DFT results

shandite-type Tl<sub>2</sub>Ni<sub>3</sub>S<sub>2</sub> | PBEsol | lattice parameter along the a axis 5.419 Å | length of lattice vector c 13.70 Å
(1 0 0) ZnLiPS<sub>4</sub> surface [I-4], 5.7 Å slab | PBE (remark: doubtful: it includes the strain energy of another functional's geometry) | γ<sub>surf</sub> 0.31 J/m²
(1 1 0) CsCl-type FeCo surface, 8.0 Å slab | revPBE (remark: doubtful: it includes the strain energy of another functional's geometry) | γ<sub>surf</sub> 2.46 J/m²
(10-10) NiAs-type PbPt surface, 11.2 Å slab | PBEsol | calculated VBM–CBM gap 0.00 eV